First-principles data

We ran GGA-PBEsol on CdPbP2 (I-42d) and found that its V/N is 26.6 Å³/atom.
When Mg3Ta2O8 (R-3m) is calculated with PET-OMAD-S+D3(BJ) (machine-learned potential), the V/N is 11.7 Å³/atom.